First-principles data

According to r2SCAN meta-GGA, AgCa$_3$Ge$_3$ [C2/m, monoclinic] has an average volume of calcium atoms by Bader partitioning of 14.9 Å3, an average volume of silver atoms by Bader partitioning of 24.8 Å3 and an average volume of germanium atoms by Bader partitioning of 31.5 Å3. At the r2SCAN meta-GGA level, AgTeF6 [P-31c] shows an average volume of silver atoms by Bader partitioning of 19.0 Å3, an average volume of tellurium atoms by Bader partitioning of 11.0 Å3 and an average volume of fluorine atoms by Bader partitioning of 16.7 Å3.